a-B58Si42 (2.279 g/cm3) was studied in r2SCAN+rVV10 (remark: a learned potential made the glass), where its tensile modulus equals 164 GPa, its average coordination number equals 4.99, its average bond distance equals 2.005 Å, its formation energy per atom (E_form) equals 0.294 eV per atom and its pressure equals -4.6 GPa.
amorphous Si60H33O7 at 2.113 g/cm³ was studied in r2SCAN+rVV10 (remark: a learned potential made the glass), where its tensile modulus equals 71.2 GPa, its average coordination number equals 3.78, its average bond distance equals 2.241 Å, its formation energy per atom (E_form) equals -0.102 eV per atom and its pressure equals 4.1 GPa.
Within r2SCAN+rVV10, amorphous B75H25 at 2.187 g/cm³ (remark: a learned potential made the glass) is found to have a tensile modulus of 286 GPa, an average coordination number of 6.19, an average bond distance of 1.755 Å, a formation energy per atom (E_form) of 0.147 eV per atom and a pressure of 15 GPa.
Within r2SCAN+rVV10, a-Si61C39 (2.637 g/cm3) (remark: a learned potential made the glass) is found to have a tensile modulus of 217 GPa, an average bond distance of 2.031 Å, a formation energy per atom (E_form) of 0.227 eV per atom and a pressure of -6.0 GPa.
a-Si50H27N13B10 (1.971 g/cm3) was studied in r2SCAN+rVV10 (remark: a learned potential made the glass), where its tensile modulus equals 77.3 GPa, its average coordination number equals 3.79, its average bond distance equals 2.115 Å, its formation energy per atom (E_form) equals -0.0614 eV per atom and its pressure equals -0.86 GPa.
Within r2SCAN+rVV10, a-C74Si26 (2.855 g/cm3) (remark: a learned potential made the glass) is found to have a tensile modulus of 301 GPa, an average bond distance of 1.732 Å, a formation energy per atom (E_form) of 0.546 eV per atom and a pressure of 6.1 GPa.
amorphous C45H45B10 at 2.194 g/cm³ was studied in r2SCAN+rVV10 (remark: a learned potential made the glass), where its tensile modulus equals 256 GPa, its average coordination number equals 3.92, its average bond distance equals 1.541 Å, its formation energy per atom (E_form) equals 0.209 eV per atom and its pressure equals 23 GPa.
Within r2SCAN+rVV10, a-H44C29Si27 (2.104 g/cm3) (remark: a learned potential made the glass) is found to have a tensile modulus of 125 GPa, an average bond distance of 1.878 Å, a formation energy per atom (E_form) of -0.0494 eV per atom and a pressure of 2.3 GPa.
Within r2SCAN+rVV10, a-C62Si38 (2.297 g/cm3) (remark: a learned potential made the glass) is found to have a tensile modulus of 190 GPa, an average bond distance of 1.832 Å, a formation energy per atom (E_form) of 0.471 eV per atom and a pressure of -5.4 GPa.
Within r2SCAN+rVV10, a-C50H50 (2.229 g/cm3) (remark: a learned potential made the glass) is found to have a tensile modulus of 257 GPa, an average coordination number of 3.78, an average bond distance of 1.495 Å, a formation energy per atom (E_form) of 0.181 eV per atom and a pressure of 30 GPa.
a-C64B31H5 (2.621 g/cm3) was studied in r2SCAN+rVV10 (remark: a learned potential made the glass), where its tensile modulus equals 402 GPa, its average coordination number equals 3.86, its average bond distance equals 1.579 Å, its formation energy per atom (E_form) equals 0.448 eV per atom and its pressure equals 6.7 GPa.
Within r2SCAN+rVV10, a-B78H14C8 (2.289 g/cm3) (remark: a learned potential made the glass) is found to have a tensile modulus of 328 GPa, an average coordination number of 5.80, an average bond distance of 1.762 Å, a formation energy per atom (E_form) of 0.162 eV per atom and a pressure of 3.1 GPa.